DFT results

formula  space group  system  functional  remark  result
CaAg2Ga  R-3m  (10-10) surface, 7.8 Å film  hybrid DFT (HSE06)  -  work function 3.55 eV
Hf4InTe8  R-3m, rhombohedral  neutral Hf vacancy (site 2 of 2), 26-atom host supercell, chemical potentials taken from the elemental phases  DFT (r2SCAN)  doubtful  ΔE_f 4.04 eV
Se2SnZn  P63mc, hexagonal  -  DFT (r2SCAN)  -  effective mass of electrons 0.40 m0
TaTe8V3  P-6m2, hexagonal  neutral Te vacancy (site 2 of 4), 36-atom host supercell  r2SCAN+D3(BJ)  -  DOS within ~0.4 eV of E_F 0.418 states/eV per atom; spin polarization P close to the Fermi level 46.50 %; total spin moment m_s of the cell 9.509 Bohr magnetons; largest local magnetic moment (spin contribution) 1.421 Bohr magnetons
Ni4Pd  I4/m, tetragonal  (110) face, 8.0 Å thick layer  SevenNet-l3i5 (machine-learned potential)  -  E_surf 2.37 J m-2
As4SiSnZn2  I-42m, tetragonal  (100) face, 14.2 Å thick layer  DFT (PBEsol)  -  E_surf 0.82 J m-2
GaAlSb2  I-42d  -  MS0  -  effective mass of electrons 0.16 m0
AlSSe3Ta  C2/m, monoclinic  -  HSE06+D3(BJ)  doubtful: it includes the strain energy of another functional's geometry  enthalpy of formation -0.88 eV per atom
Ca2Cu4LaSi4  Immm, orthorhombic  neutral Cu vacancy (3-fold site), 33-atom host supercell  r2SCAN+SOC  -  DOS within ~0.4 eV of E_F 0.419 states/eV per atom
AgInMg3  Pm-3m, cubic  neutral Ag-on-In antisite defect, 30-atom host supercell  TM  -  DOS within ~0.4 eV of E_F 0.333 states/eV per atom
Br2Cl4PtTl2  I4/mmm, tetragonal  Bi substitutional on Pt, 1 in every 4 substituted  DFT (PBEsol)  -  substitution energy -0.57 eV
Nb3Mo2Ru  Cmmm  (010) surface, 6.7 Å film  r2SCAN+SOC  -  work function 4.56 eV